Simulation summary

formula & space group & case & functional & remark & result \\
\hline
monoclinic hafnium oxide & - & tantalum-lanthanum pair (Ta_Hf–La_Hf), charge -1, spin 1/2, about C1 symmetry, nucleus: O with 3 Hf at 2.07 to 2.34 Å, 1 Ta at 2.25 Å and 1 O at 2.38 Å, 2.25 Å from the atom with the most spin & DD-PBE0 on HSE06 geometries & the sign means little, as η is near 1 & quadrupole coupling eQVzz/h of ¹⁷O 1.38 MHz \\
monoclinic zirconia & P2_1/c & yttrium-yttrium pair (Y_Zr–Y_Zr), charge -1, spin 1/2, about C1 symmetry, nucleus: O with 2 Zr at 2.02 to 2.05 Å and 1 Y at 2.28 Å, 2.81 Å from the atom with the most spin & r2SCAN on HSE06 geometries & this charge is never the stable one & quadrupole coupling eQVzz/h of ¹⁷O 1.29 MHz; net spin on the atom (in its Voronoi cell) 0.036 electrons \\